DFT results

formula; space group; system; method; result
CdSeTe4Zn4; R3m, rhombohedral; -; PBEsol; "elastic constant C13 30.72 GPa; elastic constant C33 93.15 GPa; elastic constant C44 18.56 GPa; Poisson's ratio (Hill average) 0.311; longitudinal speed of sound in a polycrystal 3.698 km/s; transverse speed of sound in a polycrystal 1.938 km/s"
AsCa2Cu2Sb; P-6m2, hexagonal; ε_biax = +2.4% in the (10-10) plane, all other strains zero; r2SCAN; "mean distance to the nearest neighbour 2.725 Å; shortest distance from Sb to its first shell of neighbours 2.508 Å; longest distance from Sb to its first shell of neighbours 2.519 Å"
Pb3Sn2SeTe4; R-3m; +0.8% biaxial strain in the (11-20) plane; PBEsol; volume 31.8 Å³ per atom
NiPtV10; P-1, triclinic; -; r2SCAN; energy of formation -0.21 eV per atom